Task: estimate the B2GP-PLYP-D3(BJ)//ωB97X-D3(BJ) result for the gas-phase electron-impact dissociative ionization e + SiHCl2Br → SiHClBr⁺ + Cl + 2e (remark: not checked against measurements).
Answer: thermochemical threshold Eth(0 K) 12.27 eV

Task: estimate the r²SCAN-D4//ωB97X-D3(BJ) result for the gas-phase ion-pair formation e⁻ + HfCl3(NHMe) → HfCl2(NHMe)⁺ + Cl⁻ + e⁻ (remark: not checked against measurements).
Answer: thermochemical threshold Eth(0 K) 8.65 eV

Task: estimate the ωB97M-V//ωB97X-D3(BJ) result for the gas-phase dissociative ionization e⁻ + Ir(MeCp)2 → Ir(MeCp)⁺ + MeCp + 2 e⁻ (remark: not checked against measurements).
Answer: thermochemical threshold Eth(0 K) 10.82 eV

Task: estimate the PBE0-D3(BJ)//ωB97X-D3(BJ) result for the gas-phase dissociative electron attachment e⁻ + MoCp2(OH) → MoCp(OH)⁻ + Cp (remark: not checked against measurements).
Answer: thermochemical threshold Eth(0 K) 2.91 eV

Q: What does r²SCAN-D4//ωB97X-D3(BJ) give for the gas-phase dissociative ionization e⁻ + Ta(SiCl3)Cl4 → TaCl4⁺ + SiCl3 + 2 e⁻ (remark: not checked against measurements)?
A: The thermochemical threshold Eth(0 K) is 8.88 eV.

Q: What does B2GP-PLYP-D3(BJ)//ωB97X-D3(BJ) give for F⁻ production by DEA to gas-phase TeOF2 with TeOF as the neutral fragment (remark: not checked against measurements)?
A: The thermochemical threshold Eth(0 K) is 0.72 eV.

Q: What does CCSD(T)//ωB97X-D3(BJ) give for the gas-phase ion-pair formation e⁻ + BCl(AsH3) → BCl⁻ + AsH3⁺ + e⁻ (remark: not checked against measurements; the neutral has a lower form)?
A: The thermochemical threshold Eth(0 K) is 9.82 eV.

Q: What does CCSD(T)//ωB97X-D3(BJ) give for the gas-phase ion-pair formation e⁻ + OsBr4 → OsBr3⁺ + Br⁻ + e⁻ (remark: not checked against measurements; a ground state's spin is unsure)?
A: The thermochemical threshold Eth(0 K) is 7.67 eV.

Task: estimate the CCSD(T)//ωB97X-D3(BJ) result for F⁻ production by DEA to gas-phase SiF(SH) with Si(SH) as the neutral fragment (remark: not checked against measurements).
Answer: thermochemical threshold Eth(0 K) 2.78 eV

Q: What does ωB97M-V//ωB97X-D3(BJ) give for the gas-phase ion-pair formation e⁻ + tBuNHNH2 → (CH3)2CNHNH2⁺ + CH3⁻ + e⁻ (parent molecule: tert-butylhydrazine) (remark: not checked against measurements)?
A: The thermochemical threshold Eth(0 K) is 8.44 eV.

Q: What does r²SCAN-D4//ωB97X-D3(BJ) give for dissociative electron attachment to gas-phase CF2Br yielding CFBr⁻ + F (remark: not checked against measurements)?
A: The thermochemical threshold Eth(0 K) is 2.78 eV.

Task: estimate the ωB97M-V//ωB97X-D3(BJ) result for dissociative electron attachment to gas-phase CoF(CO)2 yielding Co(CO)2⁻ + F (remark: not checked against measurements; a ground state's spin is unsure; spin-contaminated).
Answer: thermochemical threshold Eth(0 K) 4.00 eV